r2SCAN+rVV10 gives the reaction Te-O + HF → Te-F + H-O of one molecule with one Te-O bond in TeO₂ in non-crystalline form (at one 1.84 Å bond picked for a low transition state and for a low product, with the attacked Te bonded to 3 O, and the leaving O to 1 Te, before the molecule comes) (remark: a learned potential made the glass) a Bader charge on the attacked Te atom of 2.31 e and a Bader charge of the leaving oxygen of -1.15 e.